First-principles data

Compound  Space group  System  Method  Remark  Result
MgY2  I4/mmm, #139  (100) biaxial strain, ε∥ = +2.25%, ε⊥ = 0  r2SCAN meta-GGA  -  average distance from each atom to its closest neighbor 3.329 Å; minimum first-shell distance around Y 3.329 Å; distance from yttrium to the furthest atom in its first coordination sphere 3.929 Å
Li3Au8  C2/m  on the lattice of Pd3Au8  MS-PBEl  -  average DOS within approximately ±0.4 eV of the Fermi level 0.260 states/eV per atom
FeCuSn  Cmcm, #63  -  DFT (PBEsol)  -  average DOS within approximately ±0.4 eV of the Fermi level 0.627 states/eV per atom; largest local magnetic moment (spin contribution) 2.201 μ_B
Ru3CoAl4  I4/mmm, #139  (110)-plane biaxial strain: +1%  r2SCAN meta-GGA  -  V/N 13.0 Å^3/atom
SeBr3  Cm, #8  with the lattice vectors of TeBr3  HSE06+D3  -  average distance from each atom to its closest neighbor 2.459 Å; average distance from the Se site to its 5 nearest neighbors 2.536 Å
Co4CuAl5  R-3m, #166  (0001)-plane biaxial strain: +1%  CHGNet 0.3.0 (machine-learned potential)  -  V/N 12.0 Å^3/atom
TlNiRhCl6  P-31m  -  vdW-DF-cx  -  total magnetic moment per atom 0.22 Bohr magnetons per atom
Cr3Si-type V3Ge  -  ε_[110] = +1.5%, uniaxial  r2SCAN meta-GGA  -  D_calc 7.021 g/cm3; average distance from each atom to its closest neighbor 2.429 Å; minimum first-shell distance around Ge 2.644 Å; distance from germanium to the furthest atom in its first coordination sphere 2.656 Å; average lateral strain -0.563 %
RuAgF6  R-3, #148  ε_[0001] = +1.2%, uniaxial  SCAN  doubtful: the run may have ended in a false, metastable or unconverged electronic or spin state  calculated energy band gap 0.00 eV
Ti2NbMo5  P4/mmm, #123  -  r2SCAN meta-GGA  -  formation energy -0.09 eV per atom
WCu8  I4/mmm, #139  with the lattice vectors of WNi8  HSE12  -  calculated energy band gap 0.00 eV
ordered K0.5Na0.5TaO3  Amm2, #38  -  HSE06@PBE  -  calculated energy band gap 3.98 eV
ordered SrZr0.5Hf0.5O3  P21/c, #14  -  DFT (PBEsol)  -  me* 0.66 mₑ
ordered Zr2PtZn0.75Hg0.25  Immm, #71  -  DFT-LDA  doubtful: it includes the strain energy of another functional's geometry  formation energy -0.66 eV per atom
ordered WS0.75Se1.25  Pm, #6  (001)-plane biaxial strain: -1.6%  r²SCAN+D3(BJ)  doubtful  me* 0.46 mₑ
HfSe3  P21/m, #11  (001)-plane biaxial strain: -2%  TASK  -  strong-absorption onset (α = 10 μm⁻¹) 2.000 eV; optical reflectance for 589 nm light 33.05 %; refractive index at 589 nm 3.576; imaginary refractive index (589 nm) 0.652; refractive index at 193 nm 2.268; imaginary refractive index (193 nm) 1.620
LaPt3B  P4mm, #99  -  HSE06 hybrid DFT  -  V/N 16.6 Å^3/atom
BaSrZn6In  P-3m1, #164  P-3m1-ordered, unlike-pair fraction 100%  r2SCAN meta-GGA  -  average DOS within approximately ±0.4 eV of the Fermi level 0.453 states/eV per atom; total-energy difference E − E(ordered P3m1) 0.973 meV/atom
Zn2PSb3  Cmc21  -  rSCAN  doubtful: it includes the strain energy of another functional's geometry  formation energy 0.02 eV per atom
Hg2CdO3  Cmc21, #36  -  rMS-RPBEl  -  V/N 18.0 Å^3/atom
CN  Pnnm, #58  at 8 GPa  DFT (PBEsol)  -  calculated Eg^dir 4.644 eV
Au3In  Pmmn, #59  -  r²SCAN+SOC  doubtful: it includes the strain energy of another functional's geometry  formation energy -0.14 eV per atom
GeSeTe  -  ultrathin sheet  rev-vdW-DF2  -  workfunction 5.23 eV
Y4Cu2ZnGa  R-3m, #166  -  r2SCAN meta-GGA  -  C33 120.6 GPa; C44 33.55 GPa; Poisson's ratio (Hill) 0.284; longitudinal sound velocity vl (polycrystalline) 4.496 km s⁻¹; speed of sound (shear waves, polycrystal) 2.467 km s⁻¹; Debye temperature (elastic) 292.8 K